Within a mean-field microkinetic model on r²SCAN+rVV10//rev-vdW-DF2 (worse than guessing on published processes), thermal atomic layer deposition of Ir by exposing Ir(111) to (η⁵-C₅H₄Et)Ir(η⁴-1,5-C₈H₁₂), HI and H₂ in that order (doses: 10 Pa for 2 s then 100 Pa for 10 s then 100 Pa for 10 s, with 5 s purges, cod: 1,5-cyclooctadiene) (remark: this model missed its lab check; the model has no sink for the precursor's carbon, so any that stays limits growth; no growth of Ir, with solid C favoured; that may be false, as this functional puts deposition too far uphill) is found to have a net Ir loading per cycle at T = 200 °C of 0.00 atoms/nm².